- MeC(NMe)2* + N₂H₄* → MeC(NMe)(NHMe)* + NH₂NH* on Ir(111), HMe-amd: N,N'-dimethylacetamidine, Me-amd: N,N'-dimethylacetamidinate: harmonic transition-state theory on r²SCAN+rVV10//rev-vdW-DF2 (remark: the same calculation in rev-vdW-DF2 missed its lab check on barriers; the barrier may be too low, as DFT didn't follow the whole path) log10 of the forward rate constant in s⁻¹ (200 °C, per site at unit coverages) 5.8, log10 of the forward rate constant in s⁻¹ (300 °C, per site at unit coverages) 6.8, log10 of the forward rate constant in s⁻¹ (400 °C, per site at unit coverages) 7.6, log10 of the backward rate constant in s⁻¹ (300 °C, per site at unit coverages) 6.9
- SiF₂CH₃* → SiFCH₃* + F* on the Si-terminated tetragonal WSi₂(112) surface: harmonic transition-state theory on RPBE//rev-vdW-DF2 (remark: no saddle, as the path falls straight to the products) log10 of the forward rate constant in s⁻¹ (200 °C) 6.0, log10 of the forward rate constant in s⁻¹ (300 °C) 7.0, log10 of the forward rate constant in s⁻¹ (400 °C) 7.8, log10 of the backward rate constant in s⁻¹ (300 °C, per site at unit coverages) 7.7
- dissociation of Mo(H₂O)(NH₂)* into Mo(NH₂)* and H₂O* on Mo/N-terminated β-Mo₂N(001): harmonic transition-state theory on optB88-vdW//rev-vdW-DF2 (remark: the same calculation in rev-vdW-DF2 missed its lab check on barriers; the saddle is mainly another motion than the bond's breaking) log10 of the forward rate constant in s⁻¹ (200 °C) 5.6, log10 of the forward rate constant in s⁻¹ (300 °C) 7.0, log10 of the forward rate constant in s⁻¹ (400 °C) 7.9, log10 of the backward rate constant in s⁻¹ (300 °C, per site at unit coverages) 9.0
- loss of one F atom from adsorbed Al(CH₃)ClF to the surface, forming Al(CH₃)Cl* and F*, on Al-terminated Al₃Ti(110): harmonic transition-state theory on rev-vdW-DF2 (remark: this method missed its lab check on barriers) log10 of the forward rate constant in s⁻¹ (200 °C) 7.1, log10 of the forward rate constant in s⁻¹ (300 °C) 8.1, log10 of the forward rate constant in s⁻¹ (400 °C) 8.8, log10 of the backward rate constant in s⁻¹ (300 °C, per site at unit coverages) 11.4, log10 of the reaction probability per collision from the gas (300 °C) 0.0
- BH_ads → B_ads + H_ads on the (111) surface of molybdenum: harmonic transition-state theory on optB88-vdW//rev-vdW-DF2 (remark: the same calculation in rev-vdW-DF2 missed its lab check on barriers) log10 of the forward rate constant in s⁻¹ (200 °C) 7.4, log10 of the forward rate constant in s⁻¹ (300 °C) 8.2, log10 of the forward rate constant in s⁻¹ (400 °C) 8.8, log10 of the backward rate constant in s⁻¹ (300 °C, per site at unit coverages) 8.5
- dissociation of surface-bound cyclo[CH₂CH₂CH₂CH₂CHCH] into cyclo[CH₂CH₂CH₂CHCHCH]* and H* on Mo₃Si(110) terminated by Si: harmonic transition-state theory on r²SCAN+rVV10//rev-vdW-DF2 (remark: the same calculation in rev-vdW-DF2 missed its lab check on barriers) log10 of the forward rate constant in s⁻¹ (200 °C) 8.0, log10 of the forward rate constant in s⁻¹ (300 °C) 8.6, log10 of the forward rate constant in s⁻¹ (400 °C) 9.0, log10 of the backward rate constant in s⁻¹ (300 °C, per site at unit coverages) 8.1, log10 of the reaction probability per collision from the gas (300 °C) -2.1
- transfer of an hfac ligand from adsorbed Zn(C₂H₅)(hfac) to the Rh(111) surface to leave adsorbed Zn(C₂H₅), hfac: hexafluoroacetylacetonate: harmonic transition-state theory on rev-vdW-DF2 (remark: this method missed its lab check on barriers) log10 of the forward rate constant in s⁻¹ (200 °C) 10.9, log10 of the forward rate constant in s⁻¹ (300 °C) 11.3, log10 of the forward rate constant in s⁻¹ (400 °C) 11.5, log10 of the backward rate constant in s⁻¹ (300 °C, per site at unit coverages) 11.5, log10 of the reaction probability per collision from the gas (300 °C) 0.0
- reaction Ti(N(CH3)2)2NCl* → Ti(N(CH3)2)2Cl* + N* on N/Ti-terminated TiN(100): harmonic transition-state theory on optB88-vdW//rev-vdW-DF2 (remark: the same calculation in rev-vdW-DF2 missed its lab check on barriers) log10 of the forward rate constant in s⁻¹ (200 °C) -18.5, log10 of the forward rate constant in s⁻¹ (300 °C) -12.9, log10 of the forward rate constant in s⁻¹ (400 °C) -9.0, log10 of the backward rate constant in s⁻¹ (300 °C, per site at unit coverages) 10.7